Simulation summary

reaction Pt(MeCp)(CH3)2* → Pt(MeCp)(CH3)* + CH3* on Pt(111); harmonic transition-state theory on optB88-vdW//rev-vdW-DF2 (remark: the same calculation in rev-vdW-DF2 missed its lab check on barriers); log10 of the forward rate constant in s⁻¹ at 200 °C 5.3; log10 of the forward rate constant in s⁻¹ at 300 °C 6.6; log10 of the forward rate constant in s⁻¹ at 400 °C 7.5; log10 of the backward rate constant in site⁻¹ s⁻¹ at 300 °C and unit coverages 3.1
elementary step BH2OC(CF3)(CHC(CF3)(O))* → BHOC(CF3)(CHC(CF3)(O))* + H* over the Ru(0001) slab; r2SCAN+rVV10//rev-vdW-DF2 (remark: not checked against measurements); energy change of the surface reaction, each species adsorbed on its own -0.26 eV
B4C (Cm), Cr_{i} center; r2SCAN with HSE06 band edges (remark: a lower state may be missing; less sure for a partly filled d or f shell; an unsure finite-size correction; the host's gap may be too narrow); (+/2+) CTL above the VBM 1.21 eV; (+/2+) CTL below the CBM 2.59 eV
amorphous Al2O3 bearing 7.2 OH per nm², with adsorbed BCl3, undissociated, 0.90 molecules/nm²; r2SCAN+rVV10 (remark: one small patch, and a learned potential made the glass; the surface is metastable, as it has a lower form; a bond of the surface opens); sum of the net atomic Bader charges over the adsorbate -0.03 e; vacuum level shift ΔE_vac due to adsorption 0.83 eV
H interstitial in amorphous In-Ga-Zn-O (In:Ga:Zn = 4:1:1), Ga–H configuration (1.55 Å), 2.47 Å between H and the closest O, charge state q = -1; r²SCAN (remark: a learned potential made the glass; this method's wavenumbers just missed their lab check); highest harmonic vibrational frequency of H 1921 cm⁻¹; H Bader charge -0.37 e
Si(001)-(2×1) surface covered with adsorbed chlorine, band of the Ge-Cl stretch of Cl bonded to Ge (one mode per cell) at the reacting site before the step SiCl2(g) + Cl* → SiCl3* (at a surface Ge atom next to Si), simulation cell of 2.4 nm²; r2SCAN+rVV10; wave number (harmonic) 399 cm⁻¹
S-site C in free-standing GaS single layer; r2SCAN+rVV10 (remark: such values missed their lab check); (+/2+) CTL above the VBM -0.60 eV; (+/2+) CTL below the CBM 3.40 eV; charge-state transition energy E(+2/+1) on the absolute vacuum scale -7.09 eV; (0/+) CTL above the VBM -0.05 eV; (0/+) CTL below the CBM 2.86 eV; charge-state transition energy E(+1/0) on the absolute vacuum scale -6.55 eV
gas-phase reaction Rh(C2H4)2(acac) → Rh(C2H4)(acac) + C2H4, acac: acetylacetonate; rev-vdW-DF2//PBE0-D3(BJ) (remark: not checked against measurements); enthalpy change for the reaction at 298 K 179.5 kJ/mol